Simulation summary

We ran PET-OMAD-S (machine-learned potential) on Nb$_{2}$Ta$_{4}$Mo$_{3}$ (space group P$\bar{3}$m1, No. 164) and found that its frequency of the lowest Γ-point optical mode (negative values denote imaginary frequencies) is 79.94 cm⁻¹.
When GaAl$_{3}$N$_{3}$As (space group Cm, No. 8) (at a pressure of 8 GPa) is calculated with DFT (PBEsol), the D(E) averaged from about 0.2 eV below to about 0.2 eV above E$_{F}$ is 0.086 states/eV per atom.
When half-Heusler TiCoAs (space group F-43m) is calculated with PET-OMAD-S (machine-learned potential), the volume is 14 Å3/atom.
We ran DFT (PBEsol) on Be$_{2}$CdZn$_{2}$Te$_{5}$ (space group I$\bar{4}$m2, No. 119) and found that its second-order elastic constant C$_{13}$ is 40.47 GPa, its second-order elastic constant C$_{33}$ is 78.30 GPa, its second-order elastic constant C$_{44}$ is 31.00 GPa, its Hill-averaged Poisson ratio is 0.290, its longitudinal wave speed c$_{L}$ in a polycrystal is 3.909 km s⁻¹ and its isotropic aggregate V$_{S}$ is 2.126 km s⁻¹.